Computed values

| compound | system | functional | result |
|---|---|---|---|
| gaseous SiO2⁻ | doublet, anion of: silicon dioxide | ωB97X-D3(BJ) | distance from the silicon centre to a ligand oxygen atom 1.552 angstrom; ∠O–Si–O 138 degrees |
| first transition state in the aqueous cleavage of the Si-O bond of SiH(OSiH3)2-OSiH3 (a cluster model of hydrogen silsesquioxane) by HF with H3O⁺ | 3 further explicit waters, etchant at 1 mol/L, its parts already together, associative path; at this point: Si-F forms and 3 H transfers | B3LYP-D4/C-PCM | Si–O_LG distance (LG: leaving group) 1.633 angstrom; imaginary frequency magnitude 213 cm^-1; d(Si–F) of the forming bond 2.181 angstrom; forming bond–leaving group bond angle 83 degrees |
| third transition state in the aqueous cleavage of the Si-O bond of Si(OH)F2-OSi(OH)3 (a cluster model of SiO2) by F⁻ | 3 further explicit waters, etchant at 1 mol/L, associative path; at this point: Si-O breaks and 3 H transfers | B3LYP-D4/C-PCM | Si–O_LG distance (LG: leaving group) 1.824 angstrom; imaginary frequency magnitude 484 cm^-1 |
| the reactant complex of the gas-phase reaction CH3CH2OH + Si(OCH3)(OSiH3)3 → CH3OH + Si(OSiH3)3(OCH2CH3) | singlet; second reactant: a molecular model of a methoxy group; surface modeled: silica | ωB97X-D3(BJ) | Si-O bond distance (bond that forms during the reaction) 3.07 angstrom; Mayer bond order of the Si–O bond formed in the reaction 0.04 |
| first transition state in the aqueous cleavage of the Si-O bond of Si(OH)3-OGe(OH)3 (a cluster model of SiGe's oxide) by HF2⁻ | 3 further explicit waters, etchant at 1 mol/L, associative path; at this point: Si-F forms and H transfer | B3LYP-D4/C-PCM | Si–O_LG distance (LG: leaving group) 1.641 angstrom; imaginary frequency magnitude 195 cm^-1; d(Si–F) of the forming bond 2.211 angstrom; forming bond–leaving group bond angle 85 degrees |
| product complex of the gas-phase reaction Si(OCH3)3(CH2CH2CH3) + Si(OH)3(Si(OH)3) → Si(OCH3)2(Si(OH)3)(CH2CH2CH3) + Si(OH)3(OCH3) | singlet; second reactant: a molecular model of an oxygen vacancy, which is an Si-Si bond; surface modeled: silica | ωB97X-D3(BJ) | Si-O bond distance (bond that forms during the reaction) 1.64 angstrom; Mayer bond order of the Si–O bond formed in the reaction 1.08 |
| aqueous species Si(CH<sub>3</sub>)<sub>3</sub>–OSi(CH<sub>3</sub>)<sub>3</sub> | before any attack on the bond shown by the dash | B3LYP-D4/C-PCM | Si–O_LG distance (LG: leaving group) 1.661 angstrom |
| third transition state in the aqueous cleavage of the Si-O bond of Si(OSiH3)3-OSiH3 (a cluster model of SiO2) by water | 3 further explicit waters, in pure water, associative path; at this point: Si-O breaks and H transfer | B3LYP-D4/C-PCM | Si–O_LG distance (LG: leaving group) 1.875 angstrom; imaginary frequency magnitude 571 cm^-1 |
| the first transition state in the aqueous cleavage of the Si-O bond of Si(CH2Cl)(OH)2-OSiH3 (a cluster model of a low-k film or a silane's monolayer) by water (helped by H3PO4) | 3 further explicit waters, etchant at 1 mol/L, associative path; at this point: Si-O forms and H transfer | B3LYP-D4/C-PCM | Si–O_LG distance (LG: leaving group) 1.755 angstrom; imaginary frequency magnitude 405 cm^-1; d(Si–O) of the forming bond 1.853 angstrom; forming bond–leaving group bond angle 170 degrees |
| fourth transition state in the aqueous cleavage of the Si-O bond of Si(OH)3-OH by water | 3 further explicit waters, in pure water, associative path; at this point: Si-O breaks | B3LYP-D4/C-PCM | Si–O_LG distance (LG: leaving group) 2.173 angstrom; imaginary frequency magnitude 103 cm^-1 |
| the second intermediate in the aqueous cleavage of the Si-O bond of Si(OH)2-O in the ring Si(OH)2O(SiH2O)3 (a cluster model of SiO2) by acid hydrolysis with H3O⁺ | 3 further explicit waters, etchant at 1 mol/L, associative path; at this point: adduct | B3LYP-D4/C-PCM | Si–O_LG distance (LG: leaving group) 1.931 angstrom |
| intermediate formed during F⁻-induced Si–O scission of the SiO<sub>2</sub> model cluster Si(OH)<sub>3</sub>-OSi(OH)<sub>3</sub> in water | 1 further explicit water, etchant at 1 mol/L, associative path; at this point: adduct | B3LYP-D4/C-PCM | Si–O_LG distance (LG: leaving group) 1.741 angstrom; internuclear separation R(Si–F) of the new bond 1.743 angstrom; entering group–reaction centre–leaving group bond angle 180 degrees |
| first TS on the Si–O cleavage pathway for attack of HF together with H<sub>3</sub>O⁺ on the SiO<sub>2</sub> model cluster Si(OSiH<sub>3</sub>)(OH)<sub>2</sub>-OSiH<sub>3</sub> in water | 3 further explicit waters, etchant at 1 mol/L, its parts already together, associative path; at this point: Si-F forms and 3 H transfers | B3LYP-D4/C-PCM | Si–O_LG distance (LG: leaving group) 1.624 angstrom; imaginary frequency magnitude 189 cm^-1; d(Si–F) of the forming bond 2.197 angstrom; forming bond–leaving group bond angle 83 degrees |
| first intermediate in the aqueous cleavage of the Si-O bond of Si(OH)3-OTi(OH)3 (a cluster model of a silicate of Ti) by H3PO4 | 3 further explicit waters, etchant at 1 mol/L, associative path; at this point: adduct | B3LYP-D4/C-PCM | Si–O_LG distance (LG: leaving group) 1.662 angstrom |
| the first transition state in the aqueous cleavage of the Si-O bond of Si(CH3)(OH)2-OSiH3 (a cluster model of a low-k organosilicate) by water (helped by H2PO4⁻) | 3 further explicit waters, etchant at 1 mol/L, associative path; at this point: Si-O forms and H transfer | B3LYP-D4/C-PCM | Si–O_LG distance (LG: leaving group) 1.793 angstrom; imaginary frequency magnitude 168 cm^-1; d(Si–O) of the forming bond 1.865 angstrom; forming bond–leaving group bond angle 177 degrees |
| second intermediate in the aqueous cleavage of the Si-O bond of Si(OH)3-OH by NH3 | 3 further explicit waters, etchant at 1 mol/L, associative path; at this point: adduct | B3LYP-D4/C-PCM | Si–O_LG distance (LG: leaving group) 1.904 angstrom; internuclear separation R(Si–N) of the new bond 1.932 angstrom; entering group–reaction centre–leaving group bond angle 176 degrees |
| the third transition state in the aqueous cleavage of the Si-O bond of Si(OH)2-O in the ring Si(OH)2O(SiH2O) (a cluster model of strained SiO2) by OH⁻ | 3 further explicit waters, etchant at 1 mol/L, associative path; at this point: 2 H transfers | B3LYP-D4/C-PCM | Si–O_LG distance (LG: leaving group) 1.826 angstrom; imaginary frequency magnitude 891 cm^-1 |
| the intermediate in the aqueous cleavage of the Si-O bond of Si(OH)3-OGe(OH)3 (a cluster model of SiGe's oxide) by OH⁻ | 3 further explicit waters, etchant at 1 mol/L, associative path; at this point: adduct | B3LYP-D4/C-PCM | Si–O_LG distance (LG: leaving group) 1.800 angstrom |
| second transition state for Si–O bond cleavage in SiF<sub>3</sub>-OSiH<sub>3</sub> (SiO<sub>2</sub> cluster model) by NH<sub>3</sub> in aqueous solution | 3 further explicit waters, etchant at 1 mol/L, associative path; at this point: Si-N forms | B3LYP-D4/C-PCM | Si–O_LG distance (LG: leaving group) 1.649 angstrom; imaginary frequency magnitude 90 cm^-1; d(Si–N) of the forming bond 3.233 angstrom; forming bond–leaving group bond angle 69 degrees |
| second intermediate in the aqueous cleavage of the Si-O bond of Si(CH2SiH3)(OH)2-OSiH3 (a cluster model of a low-k film or a silane's monolayer) by HF2⁻ | 3 further explicit waters, etchant at 1 mol/L, associative path; at this point: adduct | B3LYP-D4/C-PCM | Si–O_LG distance (LG: leaving group) 1.766 angstrom; internuclear separation R(Si–F) of the new bond 1.817 angstrom; entering group–reaction centre–leaving group bond angle 176 degrees |
| TS3 for Si–O bond cleavage in Si(OH)F<sub>2</sub>-OSiH<sub>3</sub> (SiO<sub>2</sub> cluster model) by aqueous HF<sub>2</sub>⁻ | 3 further explicit waters, etchant at 1 mol/L, associative path; at this point: H transfer | B3LYP-D4/C-PCM | Si–O_LG distance (LG: leaving group) 1.863 angstrom; imaginary frequency magnitude 510 cm^-1 |
| aqueous species SiH<sub>3</sub>–OH | before any attack on the bond shown by the dash | B3LYP-D4/C-PCM | Si–O_LG distance (LG: leaving group) 1.662 angstrom |
| gas-phase protolysis Si(CH3)3(N(CH3)2) + CH3OH → Si(CH3)2(N(CH3)2)(OCH3) + CH4 | - | ωB97X-D3(BJ) | Si-O distance (new bond, first product) 1.66 angstrom; Mayer's bond order for the new silicon-oxygen bond in the first-listed product 1.13; Hirshfeld charge of Si in the first product 0.45 e; length of the newly formed H–C bond in the second product 1.10 angstrom; MBO of the newly formed H–C bond in product 2 1.00 |
| first transition state in the aqueous cleavage of the Si-O bond of SiH3-OSiH3 (a cluster model of hydrogen silsesquioxane) by OH⁻ | 3 further explicit waters, etchant at 1 mol/L, associative path; at this point: Si-O forms and H transfer | B3LYP-D4/C-PCM | Si–O_LG distance (LG: leaving group) 1.740 angstrom; imaginary frequency magnitude 191 cm^-1; d(Si–O) of the forming bond 2.122 angstrom; forming bond–leaving group bond angle 177 degrees |
| third transition state (TS3) in the mechanism by which H<sub>3</sub>PO<sub>4</sub> breaks the Si–O bond of SiF<sub>3</sub>-OSi(OH)<sub>2</sub>F (a cluster representing SiO<sub>2</sub>) in water | 3 further explicit waters, etchant at 1 mol/L, associative path; at this point: H transfer | B3LYP-D4/C-PCM | Si–O_LG distance (LG: leaving group) 1.848 angstrom; imaginary frequency magnitude 644 cm^-1 |
| the second transition state in the aqueous cleavage of the Si-O bond of Si(C3H7)(OH)2-OSiH3 (a cluster model of a low-k film or a silane's monolayer) by HF | 3 further explicit waters, etchant at 1 mol/L, associative path; at this point: H transfer | B3LYP-D4/C-PCM | Si–O_LG distance (LG: leaving group) 1.883 angstrom; imaginary frequency magnitude 538 cm^-1 |
| fifth intermediate in the aqueous cleavage of the Si-O bond of SiF3-OSi(NH2)3 (a cluster model of silicon oxynitride) by HF2⁻ | 3 further explicit waters, etchant at 1 mol/L, associative path; at this point: adduct | B3LYP-D4/C-PCM | Si–O_LG distance (LG: leaving group) 1.778 angstrom |
| intermediate formed during F⁻-induced Si–O scission of the SiO<sub>2</sub> model cluster Si(OH)<sub>3</sub>-OSi(OH)F<sub>2</sub> in water | 3 further explicit waters, etchant at 1 mol/L, associative path; at this point: adduct | B3LYP-D4/C-PCM | Si–O_LG distance (LG: leaving group) 1.736 angstrom; internuclear separation R(Si–F) of the new bond 1.755 angstrom; entering group–reaction centre–leaving group bond angle 178 degrees |
| product complex for Si(CH<sub>3</sub>)<sub>3</sub>(OCH<sub>3</sub>) + HOSiH<sub>2</sub>OSiH<sub>2</sub>OH → Si(CH<sub>3</sub>)<sub>3</sub>(OSiH<sub>2</sub>OSiH<sub>2</sub>OH) + CH<sub>3</sub>OH in the gas phase | singlet; path: proton relay through the neighboring OH; second reactant: a molecular model of a pair of neighbouring silanols; surface modeled: silica | ωB97X-D3(BJ) | Si-O bond distance (bond that forms during the reaction) 1.68 angstrom; Mayer bond order of the Si–O bond formed in the reaction 0.95; H···O separation for the shorter bond made in the reaction 0.97 angstrom; Mayer BO of the shorter H-O bond created by the reaction 0.94; hydrogen–oxygen distance of the longer bond formed during the reaction 0.98 angstrom; H–O bond order (Mayer) for the longer of the bonds formed in the reaction 0.88 |
| the second transition state in the aqueous cleavage of the Si-O bond of Si(OH)F2-OSi(OH)3 (a cluster model of SiO2) by water | 3 further explicit waters, in pure water, associative path; at this point: H transfer | B3LYP-D4/C-PCM | Si–O_LG distance (LG: leaving group) 1.651 angstrom; imaginary frequency magnitude 334 cm^-1 |
| the second transition state in the aqueous cleavage of the Si-O bond of Si(OH)-O at a corner of the prism Si6O9, on the edge between its two triangles, whose other corners bear H (a cluster model of SiO2) by HF2⁻ | 3 further explicit waters, etchant at 1 mol/L, associative path; at this point: Si-F forms and H transfer | B3LYP-D4/C-PCM | Si–O_LG distance (LG: leaving group) 1.716 angstrom; imaginary frequency magnitude 220 cm^-1; d(Si–F) of the forming bond 2.220 angstrom; forming bond–leaving group bond angle 178 degrees |
| intermediate formed during F⁻-induced Si–O scission of the SiO<sub>2</sub> model cluster Si(OSiH<sub>3</sub>)(OH)<sub>2</sub>-OH in water | 3 further explicit waters, etchant at 1 mol/L, associative path; at this point: adduct | B3LYP-D4/C-PCM | Si–O_LG distance (LG: leaving group) 1.681 angstrom; internuclear separation R(Si–F) of the new bond 1.766 angstrom; entering group–reaction centre–leaving group bond angle 89 degrees |